Calculated properties

Ba2Ir3O8 [C2/m] | DFT-r2SCAN | root-mean-square displacement of barium atoms along a at 298 K 0.097 Å | √⟨u_b²⟩ of Ba at 298 K 0.092 Å | √⟨u_c²⟩ of Ba at 298 K 0.090 Å | root-mean-square displacement of iridium atoms along a at 298 K 0.088 Å | √⟨u_b²⟩ of Ir at 298 K 0.062 Å | √⟨u_c²⟩ of Ir at 298 K 0.061 Å
Co$_2$CaAs$_2$ [I4/mmm] | DFT-r2SCAN | √⟨u_c²⟩ of Ca at 298 K 0.092 Å | rms thermal displacement of Ca atoms normal to the c axis at 298 K 0.087 Å | √⟨u_c²⟩ of Co at 298 K 0.089 Å | rms thermal displacement of Co atoms normal to the c axis at 298 K 0.074 Å | √⟨u_c²⟩ of As at 298 K 0.082 Å | rms thermal displacement of As atoms normal to the c axis at 298 K 0.072 Å
RbLiS [P4/nmm] | DFT-r2SCAN | √⟨u_c²⟩ of Rb at 298 K 0.139 Å | rms thermal displacement of Rb atoms normal to the c axis at 298 K 0.132 Å | √⟨u_c²⟩ of Li at 298 K 0.138 Å | rms thermal displacement of Li atoms normal to the c axis at 298 K 0.137 Å | √⟨u_c²⟩ of S at 298 K 0.123 Å | rms thermal displacement of S atoms normal to the c axis at 298 K 0.107 Å
CaZrV2O8 [I-4m2] | DFT-r2SCAN | √⟨u_c²⟩ of O at 298 K 0.088 Å | rms thermal displacement of O atoms normal to the c axis at 298 K 0.100 Å
MnSr$_2$S$_3$ [Pnma] | DFT-r2SCAN | root-mean-square displacement of sulfur atoms along a at 298 K 0.099 Å | √⟨u_b²⟩ of S at 298 K 0.096 Å | √⟨u_c²⟩ of S at 298 K 0.100 Å
Zn$_2$Li$_3$SbO$_6$ [C2/m] | DFT-r2SCAN | root-mean-square displacement of antimony atoms along a at 298 K 0.058 Å | √⟨u_b²⟩ of Sb at 298 K 0.057 Å | √⟨u_c²⟩ of Sb at 298 K 0.070 Å | root-mean-square displacement of oxygen atoms along a at 298 K 0.079 Å | √⟨u_b²⟩ of O at 298 K 0.077 Å | √⟨u_c²⟩ of O at 298 K 0.083 Å
Ba$_2$GeTe$_2$Se$_2$ [P2$_1$/m] | r²SCAN+rVV10 | root-mean-square displacement of barium atoms along a at 298 K 0.136 Å | √⟨u_b²⟩ of Ba at 298 K 0.131 Å | √⟨u_c²⟩ of Ba at 298 K 0.111 Å | root-mean-square displacement of germanium atoms along a at 298 K 0.111 Å | √⟨u_b²⟩ of Ge at 298 K 0.110 Å | √⟨u_c²⟩ of Ge at 298 K 0.114 Å
Ag2Al2SeS3 [C2] | DFT-r2SCAN | root-mean-square displacement of selenium atoms along a at 298 K 0.137 Å | √⟨u_b²⟩ of Se at 298 K 0.108 Å | √⟨u_c²⟩ of Se at 298 K 0.113 Å | root-mean-square displacement of sulfur atoms along a at 298 K 0.112 Å | √⟨u_b²⟩ of S at 298 K 0.110 Å | √⟨u_c²⟩ of S at 298 K 0.110 Å
Rb$_3$BAs$_2$ [C2/c] | r²SCAN+rVV10 | root-mean-square displacement of rubidium atoms along a at 298 K 0.188 Å | √⟨u_b²⟩ of Rb at 298 K 0.168 Å | √⟨u_c²⟩ of Rb at 298 K 0.175 Å | root-mean-square displacement of boron atoms along a at 298 K 0.138 Å | √⟨u_b²⟩ of B at 298 K 0.140 Å | √⟨u_c²⟩ of B at 298 K 0.135 Å
Na$_2$K$_4$SbAs [P-6m2] | r²SCAN+rVV10 | √⟨u_c²⟩ of K at 298 K 0.154 Å | rms thermal displacement of K atoms normal to the c axis at 298 K 0.179 Å | √⟨u_c²⟩ of Na at 298 K 0.204 Å | rms thermal displacement of Na atoms normal to the c axis at 298 K 0.153 Å | √⟨u_c²⟩ of Sb at 298 K 0.136 Å | rms thermal displacement of Sb atoms normal to the c axis at 298 K 0.119 Å
K$_2$S$_2$O$_7$ [C2/c] | DFT-r2SCAN | root-mean-square displacement of potassium atoms along a at 298 K 0.159 Å | √⟨u_b²⟩ of K at 298 K 0.174 Å | √⟨u_c²⟩ of K at 298 K 0.140 Å | root-mean-square displacement of sulfur atoms along a at 298 K 0.120 Å | √⟨u_b²⟩ of S at 298 K 0.140 Å | √⟨u_c²⟩ of S at 298 K 0.123 Å
SrSF [Cmce] | DFT-r2SCAN | root-mean-square displacement of strontium atoms along a at 298 K 0.094 Å | √⟨u_b²⟩ of Sr at 298 K 0.092 Å | √⟨u_c²⟩ of Sr at 298 K 0.092 Å | root-mean-square displacement of sulfur atoms along a at 298 K 0.108 Å | √⟨u_b²⟩ of S at 298 K 0.101 Å | √⟨u_c²⟩ of S at 298 K 0.101 Å
SrRh$_2$Se$_4$O$_{12}$ [P2/m] | DFT-r2SCAN | root-mean-square displacement of selenium atoms along a at 298 K 0.075 Å | √⟨u_b²⟩ of Se at 298 K 0.081 Å | √⟨u_c²⟩ of Se at 298 K 0.077 Å | root-mean-square displacement of oxygen atoms along a at 298 K 0.100 Å | √⟨u_b²⟩ of O at 298 K 0.104 Å | √⟨u_c²⟩ of O at 298 K 0.104 Å
Cu$_4$Tl$_3$NaTe$_2$O$_{12}$ [C2/m] | DFT-r2SCAN | root-mean-square displacement of oxygen atoms along a at 298 K 0.115 Å | √⟨u_b²⟩ of O at 298 K 0.104 Å | √⟨u_c²⟩ of O at 298 K 0.087 Å
InFeBa$_2$O$_5$ [Imma] | r²SCAN+U | root-mean-square displacement of barium atoms along a at 298 K 0.092 Å | √⟨u_b²⟩ of Ba at 298 K 0.082 Å | √⟨u_c²⟩ of Ba at 298 K 0.085 Å | root-mean-square displacement of iron atoms along a at 298 K 0.069 Å | √⟨u_b²⟩ of Fe at 298 K 0.067 Å | √⟨u_c²⟩ of Fe at 298 K 0.072 Å
Li2Pt(OH)6 [P-3] | r²SCAN+rVV10 | √⟨u_c²⟩ of H at 298 K 0.142 Å | rms thermal displacement of H atoms normal to the c axis at 298 K 0.159 Å
reznitskyite (VMgCaO$_4$F) | DFT-r2SCAN | root-mean-square displacement of fluorine atoms along a at 298 K 0.116 Å | √⟨u_b²⟩ of F at 298 K 0.086 Å | √⟨u_c²⟩ of F at 298 K 0.079 Å
ZrYSr$_2$O$_6$ [P2$_1$/c] | DFT-r2SCAN | root-mean-square displacement of zirconium atoms along a at 298 K 0.085 Å | √⟨u_b²⟩ of Zr at 298 K 0.081 Å | √⟨u_c²⟩ of Zr at 298 K 0.085 Å | root-mean-square displacement of oxygen atoms along a at 298 K 0.102 Å | √⟨u_b²⟩ of O at 298 K 0.105 Å | √⟨u_c²⟩ of O at 298 K 0.111 Å
NaScS2 [R-3m] | DFT-r2SCAN | √⟨u_c²⟩ of Na at 298 K 0.114 Å | rms thermal displacement of Na atoms normal to the c axis at 298 K 0.125 Å | √⟨u_c²⟩ of Sc at 298 K 0.094 Å | rms thermal displacement of Sc atoms normal to the c axis at 298 K 0.081 Å | √⟨u_c²⟩ of S at 298 K 0.087 Å | rms thermal displacement of S atoms normal to the c axis at 298 K 0.083 Å
MgSrBaS$_3$ [Pnma] | r²SCAN+rVV10 | root-mean-square displacement of barium atoms along a at 298 K 0.096 Å | √⟨u_b²⟩ of Ba at 298 K 0.096 Å | √⟨u_c²⟩ of Ba at 298 K 0.098 Å | root-mean-square displacement of strontium atoms along a at 298 K 0.100 Å | √⟨u_b²⟩ of Sr at 298 K 0.093 Å | √⟨u_c²⟩ of Sr at 298 K 0.105 Å
Li4TaNb3O12 [R3] | DFT-r2SCAN | √⟨u_c²⟩ of Li at 298 K 0.133 Å | rms thermal displacement of Li atoms normal to the c axis at 298 K 0.113 Å | √⟨u_c²⟩ of Ta at 298 K 0.055 Å | rms thermal displacement of Ta atoms normal to the c axis at 298 K 0.059 Å | √⟨u_c²⟩ of Nb at 298 K 0.057 Å | rms thermal displacement of Nb atoms normal to the c axis at 298 K 0.061 Å
CuCrP2Se6 [C2] | r²SCAN+rVV10 (remark: At 298 K the displacement of Cu is too large for harmonic theory to hold) | root-mean-square displacement of copper atoms along a at 298 K 0.424 Å | √⟨u_b²⟩ of Cu at 298 K 0.347 Å | √⟨u_c²⟩ of Cu at 298 K 0.450 Å | root-mean-square displacement of chromium atoms along a at 298 K 0.088 Å | √⟨u_b²⟩ of Cr at 298 K 0.088 Å | √⟨u_c²⟩ of Cr at 298 K 0.117 Å
CaIrO4 [P21] | DFT-r2SCAN | root-mean-square displacement of calcium atoms along a at 298 K 0.087 Å | √⟨u_b²⟩ of Ca at 298 K 0.102 Å | √⟨u_c²⟩ of Ca at 298 K 0.098 Å | root-mean-square displacement of iridium atoms along a at 298 K 0.052 Å | √⟨u_b²⟩ of Ir at 298 K 0.055 Å | √⟨u_c²⟩ of Ir at 298 K 0.063 Å
PtCuPS$_2$ [Cmc2$_1$] | DFT-r2SCAN | root-mean-square displacement of phosphorus atoms along a at 298 K 0.063 Å | √⟨u_b²⟩ of P at 298 K 0.065 Å | √⟨u_c²⟩ of P at 298 K 0.062 Å | root-mean-square displacement of sulfur atoms along a at 298 K 0.075 Å | √⟨u_b²⟩ of S at 298 K 0.069 Å | √⟨u_c²⟩ of S at 298 K 0.073 Å